C$_{6}$H$_{10}$F$_{6}$N$_{2}$Si (P2/c), pressure: 2 GPa | r2SCAN+rVV10 (remark: doubtful) | harmonic mean of the directional hole effective masses: 4.336 m₀
ReRb$_{2}$CsO$_{4}$ (P$\bar{4}$2c) | DFT (r2SCAN) (remark: doubtful) | harmonic mean of the directional hole effective masses: 4.197 m₀
Li2BaNb2O7 (I4/mmm), on the lattice of Li2SrNb2O7 | DFT (PBEsol) | harmonic mean of the directional hole effective masses: 1.446 m₀
SnZrS$_{2}$Se$_{2}$ (P3m1), (0001) in-plane biaxial strain of +2.4%, no out-of-plane cell relaxation | rev-vdW-DF2 | harmonic mean of the directional hole effective masses: 0.649 m₀ | E$_{strained}$ − E$_{unstrained}$: 11.59 meV atom⁻¹ | ⟨σ$_{∥}$⟩ (tension positive): 3.115 GPa
LuSF (R-3m), +1.12% shear strain between [0001] and [11-20] | r2SCAN+D3(BJ)-ATM | harmonic mean of the directional hole effective masses: 0.546 m₀ | E$_{strained}$ − E$_{unstrained}$: 0.219 meV atom⁻¹ | stress in shear: 0.345 GPa
ordered In$_{0.75}$Ga$_{0.25}$S (P3m1) | PBEsol+D3(BJ) | harmonic mean of the directional hole effective masses: 0.285 m₀
BeO (P42/mnm) | r2SCAN-L | harmonic mean of the directional hole effective masses: 1.298 m₀
Ga$_{5}$NPAs$_{3}$ (Cm) | DFT (r2SCAN) (remark: doubtful: the gap is so narrow that the bands may be inverted) | harmonic mean of the directional hole effective masses: 0.092 m₀
In$_{2}$NaAgTe$_{4}$ (I$\bar{4}$2m) | DFT (PBEsol) (remark: doubtful: the gap is so narrow that the bands may be inverted) | harmonic mean of the directional hole effective masses: 0.141 m₀
Pb$_{3}$As$_{2}$O$_{8}$ (C2/m) | r2SCAN+rVV10 (remark: doubtful) | harmonic mean of the directional hole effective masses: 1.832 m₀
Lu$_{2}$Ge$_{2}$O$_{5}$ (P$\bar{3}$m1) | rev-vdW-DF2 | harmonic mean of the directional hole effective masses: 1.815 m₀ | median optical transition energy E$_{med}$: 4.921 eV
Al$_{2}$LuYO$_{6}$ (P$\bar{3}$m1) | DFT (r2SCAN) | harmonic mean of the directional hole effective masses: 1.275 m₀